PBEsol gives Zr2B2C [R-3m] an average volume per atom of 11 Å³ per atom.